First-principles data

Crystal, System, Functional, Remark, log10 of the high-pressure-limit rate constant (cm³ molecule⁻¹ s⁻¹) at 100 °C, log10 of the high-pressure-limit rate constant (cm³ molecule⁻¹ s⁻¹) at 200 °C, log10 of the high-pressure-limit rate constant (cm³ molecule⁻¹ s⁻¹) at 300 °C, log10 of the high-pressure-limit rate constant (cm³ molecule⁻¹ s⁻¹) at 400 °C
the gas-phase protolysis SiH(CH3)3 + H2 → SiH2(CH3)2 + CH4, -, transition-state theory with Eckart tunneling on r²SCAN-D4//ωB97X-D3(BJ), the same calculation in ωB97M-V missed its lab check on rates, -50.0, -42.2, -37.0, -33.3
gas-phase protolysis Pt(MeCp)(CH3)2Cl + HCl → Pt(MeCp)(CH3)Cl2 + CH4, -, transition-state theory with Eckart tunneling on PBE0-D3(BJ)//ωB97X-D3(BJ), the same calculation in ωB97M-V missed its lab check on rates, -30.9, -27.2, -24.8, -23.0
the gas-phase protolysis InCl3 + CH3SH → In(CH3S)Cl2 + HCl, -, transition-state theory with Eckart tunneling on PW6B95-D3(BJ)//ωB97X-D3(BJ), the same calculation in ωB97M-V missed its lab check on rates, -13.7, -13.8, -13.8, -13.8
gas-phase conversion of WH2Br3 to WH3Br2 via protonolysis by H2 with release of HBr, -, transition-state theory with Eckart tunneling on CCSD(T)//ωB97X-D3(BJ), "the same calculation in ωB97M-V missed its lab check on rates; strong spin-orbit coupling is left out; its basis overbinds saddles with such heavy atoms, so the barrier is probably too low", -26.6, -23.5, -21.5, -20.1
gas-phase conversion of SiCl2(CH3)2 to SiCl3CH3 via protonolysis by HCl with release of CH4, -, transition-state theory with Eckart tunneling on ωB97M-V//ωB97X-D3(BJ), this method missed its lab check on rates, -39.7, -34.1, -30.4, -27.9
"gas-phase oxidative addition Rh(C2H4)2(acac) + SiH2Cl2 → RhH(SiHCl2)(C2H4)2(acac), acac = pentane-2,4-dionate", acac: acetylacetonate, transition-state theory with Eckart tunneling on PW6B95-D3(BJ)//ωB97X-D3(BJ), the same calculation in ωB97M-V missed its lab check on rates; may be far slower at low pressure, -17.1, -16.7, -16.5, -16.3
"protolysis of CpRh(C2H4)2 by CH3CH2OH in the gas phase, giving Rh(CH3CH2O)(C2H4)2 and cyclopentadiene", -, transition-state theory with Eckart tunneling on PW6B95-D3(BJ)//ωB97X-D3(BJ), the same calculation in ωB97M-V missed its lab check on rates, -34.5, -30.5, -27.9, -26.1
gas-phase conversion of MoCl2F2 to MoClF3 via protonolysis by HF with release of HCl, -, transition-state theory with Eckart tunneling on PW6B95-D3(BJ)//ωB97X-D3(BJ), the same calculation in ωB97M-V missed its lab check on rates, -20.0, -18.5, -17.6, -16.8
gas-phase conversion of Si(CH3)4 to Si(CH3)3(SCH3) via protonolysis by CH3SH with release of CH4, -, transition-state theory with Eckart tunneling on ωB97M-V//ωB97X-D3(BJ), this method missed its lab check on rates, -45.7, -39.1, -34.7, -31.5
gas-phase conversion of YCl3 to Y(HCOO)Cl2 via protonolysis by HCOOH with release of HCl, -, transition-state theory with Eckart tunneling on PBE0-D3(BJ)//ωB97X-D3(BJ), "the same calculation in ωB97M-V missed its lab check on rates; in ωB97M-V at 300 °C it's limited by collisions, so only an upper bound; overstated, as the saddle lies below the reactants", -9.4, -9.4, -9.4, -9.4
gas-phase conversion of Al(C2H5)(OH)2 to Al(OH)3 via protonolysis by H2O with release of C2H6, -, transition-state theory with Eckart tunneling on r²SCAN-D4//ωB97X-D3(BJ), the same calculation in ωB97M-V missed its lab check on rates, -10.7, -11.2, -11.5, -11.7
the gas-phase protolysis SiH2I2 + H2O2 → SiHI2OOH + H2, -, transition-state theory with Eckart tunneling on ωB97M-V//ωB97X-D3(BJ), this method missed its lab check on rates, -32.8, -29.0, -26.4, -24.6
gas-phase insertion pathway from AlF3 + SiHCl to Al(SiHClF)F2, -, transition-state theory with Eckart tunneling on ωB97M-V//ωB97X-D3(BJ), "this method missed its lab check on rates; in ωB97M-V at 300 °C it's limited by collisions, so only an upper bound; overstated, as the saddle lies below the reactants; may be far slower at low pressure", -9.4, -9.4, -9.4, -9.4
formation of PtH(CH3)2F from Pt(CH3)2 and HF by gas-phase oxidative addition, -, transition-state theory with Eckart tunneling on ωB97M-V//ωB97X-D3(BJ), this method missed its lab check on rates; may be far slower at low pressure, -20.3, -18.7, -17.6, -16.8
gas-phase conversion of Mo(NH2)2F4 to Mo(NH2)3F3 via protonolysis by NH3 with release of HF, -, transition-state theory with Eckart tunneling on PW6B95-D3(BJ)//ωB97X-D3(BJ), the same calculation in ωB97M-V missed its lab check on rates, -21.8, -20.1, -19.0, -18.1
"MoO2Cl2 + GeH3 → MoO2Cl + GeH3Cl (abstraction, gas phase)", -, transition-state theory with Eckart tunneling on CCSD(T)//ωB97X-D3(BJ), "not checked against measurements; part of the path wasn't followed, so the barrier may be higher; overstated, as the saddle lies below the reactants; its basis overbinds saddles with such heavy atoms, so the barrier is probably too low", -13.0, -13.2, -13.3, -13.3